Simulation summary

[HISS] AsGaIn≡As• defect near the interface of Al2O3 on As-ended In0.5Ga0.5As(001), 1.4 Å into the In0.5Ga0.5As from interface 2, the lower As-terminated (001) face of In0.5Ga0.5As against Al2O3, total charge 0, reaction: As-H + H′2 → As-H′ + HH′ (remark: one path at one site in one model; an end point may not be fully relaxed; more than one step, with one saddle converged; not checked against measurements): energy of the transition state relative to the neutral passivated site alone and H2 in the gas = 1.20 eV
[HSE] germanium dangling bond back-bonded to three germanium atoms near the interface of HfO2 with Ge(001), 0.7 Å into the Ge from interface 2, the lower (001) face of Ge against HfO2, total charge 0, reaction: Ge-H + H′2 → Ge-H′ + HH′ (remark: one path at one site in one model; an end point may not be fully relaxed; more than one step, with one saddle converged; not checked against measurements): energy of the transition state relative to the neutral passivated site alone and H2 in the gas = 1.35 eV